DFT results

crystal	symmetry	system	method	result
C4N6	Cmce, no. 64	-	HSE06+D3(BJ)	lowest optical phonon at the zone centre (negative if imaginary) 51.92 cm⁻¹
Mg2HgZnTe4	Pmm2	on the lattice of Cd2HgZnTe4	N12	lowest optical phonon at the zone centre (negative if imaginary) 29.10 cm⁻¹
Sn2Si3Ge5	R3m	+2.25% shear strain between [0001] and [1-100]	r2SCAN+rVV10	energy relative to the unstrained cell 1.608 meV/atom; shear stress 0.955 GPa
Ti4Ag3Hg	I4/mmm	-	MACE-MPA-0 (machine-learned potential)	volume 18 Å³/atom
TaHfLaO6	P42nm, no. 102	-	TM	mean electron effective mass 2.10 m_e
FrK2I2Br	Cm	-	DFT (PBEsol)	mean electron effective mass 0.33 m_e
LiFeCl4	I-4	-	DFT (PBEsol)	elastic constant C33 9.97 GPa; elastic constant C44 4.15 GPa; largest spin moment on one atom 3.693 μB; Poisson's ratio (Hill average) 0.228; longitudinal speed of sound in a polycrystal 1.891 km/s; transverse speed of sound in a polycrystal 1.122 km/s
Ti3InN	Pm-3m	-2% biaxial strain in the (001) plane	PET-OMat-S (machine-learned potential)	energy relative to the unstrained cell 6.028 meV/atom; mean in-plane stress, positive in tension -3.384 GPa